crystal; space group; system; functional; remark; result
gaseous Cr(CO)5(PF3); -; name: pentacarbonyl(trifluorophosphine)chromium; G0W0@ωB97X-D3(BJ)//ωB97X-D3(BJ); not checked against measurements; "binding energy of occupied level 1 (counted from the highest, with levels of like energy grouped) 8.5 eV; binding energy of occupied level 2 (counted from the highest, with levels of like energy grouped) 12.7 eV; binding energy of occupied level 3 (counted from the highest, with levels of like energy grouped) 14.3 eV; binding energy of occupied level 4 (counted from the highest, with levels of like energy grouped) 14.6 eV; binding energy of occupied level 5 (counted from the highest, with levels of like energy grouped) 14.9 eV; binding energy of occupied level 6 (counted from the highest, with levels of like energy grouped) 16.0 eV"
gaseous HCOOMe; -; name: methyl formate; G0W0@ωB97X-D3(BJ)//ωB97X-D3(BJ); not checked against measurements; "binding energy of occupied level 9 (counted from the highest, with levels of like energy grouped) 20.3 eV; binding energy of occupied level 10 (counted from the highest, with levels of like energy grouped) 24.3 eV; binding energy of occupied level 11 (counted from the highest, with levels of like energy grouped) 32.0 eV; binding energy of occupied level 12 (counted from the highest, with levels of like energy grouped) 34.3 eV"
hydroxyl-terminated α-Al2O3(0001) at a bridging OH coverage of 15.3 nm⁻²; -; "C atom (in a molecule with no bond to the surface; bonded to 2 H, N and C; one of 4 alike) of intact adsorbed SiH2(NEt2)2, adsorbed at a surface density of 0.73 × 10¹⁴ per cm²"; r2SCAN+rVV10; -; "bond length C-H 1.10 Å; bond length C-N 1.46 Å; bond length C-C 1.53 Å; height above the adsorbate-free surface's top heavy atom 3.1 Å"
zinc-blende gallium(III) arsenide; -; Te incorporated on the As sublattice complexed with C incorporated on the As sublattice, charge 0, Cs symmetry, local vibrational mode: the 3rd highest of 3, mainly a stretch of Ga-C; HSE06 at r2SCAN's lattice; -; harmonic wavenumber (64-site cell, one k-point) 563 cm-1
amorphous In-Ga-Zn oxide (In:Ga:Zn = 1:4:1); -; "O atom (bonded to 1 In and 2 Ga; 2.98 Å from the defect) at interstitial H (charge -1; as H on metal; nearest metals Ga at 1.6 Å, Ga at 1.8 Å, Zn at 2.8 Å, Ga at 3.1 Å and In at 3.2 Å)"; HSE06 on r2SCAN geometries; "such values missed their lab check; a learned potential made the glass; usually not the lowest form at this charge"; quadrupole coupling C_Q of ¹⁷O 5.38 MHz
a free-standing (101) film of 6 cation layers cut from tetragonal (P42/nmc) ZrO2; -; indexed on a 3.6 × 3.6 × 5.2 Å cell, bare, doped with 2 Nd for Zr and 1 O vacancy per 45 Å² cell, dopants in the outermost cation layer; LDA on r2SCAN+rVV10 geometries; "the same calculation in r2SCAN+rVV10 missed its lab check; the doped film is only metastable with the dopants in the middle; includes a rearrangement of a face with the dopants in the middle"; segregation energy from the film's middle (negative if favorable) -0.793 eV per Nd
elemental silver; Fm-3m; substitutional Mn, supercell size: 108 sites; DFT-r2SCAN; -; "Bader charge of Mn 0.82 e; shortest Mn-Ag distance 2.89 Å; displacement of Mn off the lattice site 0.00 Å; coordination number of Mn 12; relaxation volume -1.4 Å³; isotropic value of the elastic dipole tensor -0.9 eV"
InGaZnO4 in the R3m structure with 11.1% Re occupancy of the Ga positions (dopant density 1.4×10²¹ cm⁻³); -; Ga and Zn on separate crystal planes, periodically arranged neutral dopants, cell fixed to the undoped r2SCAN one, site point group m, spin-orbit interaction omitted; LAK on r2SCAN geometries; "not checked against measurements; another form is close in energy, and other methods may prefer it"; "shift of the valence band edge on doping (aligned at the host's cores) -0.032 eV; spectral weight kept by the valence band edge 90 %; share of the valence band edge on Re 1.1 %; spin splitting of the valence band edge (minority minus majority) 0.039 eV"